Calculated properties

HSE06 gives BaSrIn$_4$O$_8$ (P1) (remark: doubtful: it includes the strain energy of another functional's geometry) a formation energy of -1.91 eV atom⁻¹. PBEsol predicts that Ga$_6$PAs$_5$ (C2) (remark: doubtful) has a mean high-frequency relative permittivity of 13.37 and a long-wavelength index of refraction (isotropic average) of 3.656. PBEsol predicts that Ga4In4As6BiSb (Pm) has a density of states within about 0.4 eV of the Fermi energy of 0.109 states/eV per atom. mBEEF gives Zr2ReTe6 (C2/m) (remark: doubtful) a spin polarization near the Fermi level of -32.58 % and a highest spin moment of any atom of 1.081 μ_B. PET-OMat-S (machine-learned potential) predicts that TaVPd$_4$Ni$_2$ (C222) (remark: without LO-TO splitting) has a highest-frequency Γ mode without LO–TO splitting of 230 cm^-1. HLE17 gives Pb$_2$Te$_5$ (C2/m) (on the lattice of Sn2Te5) a theoretical minimum direct band gap of 0.796 eV. r2SCAN gives LaYRh$_2$In$_4$ (C2/m) (at 3 GPa) a density of states within about 0.4 eV of the Fermi energy of 0.462 states/eV per atom. TM gives BaSiO$_3$ (R$\bar{3}$m) (+1.5% biaxial strain in the (0001) plane, other dimensions held) an orientationally averaged effective hole mass (harmonic average) of 1.832 m_0.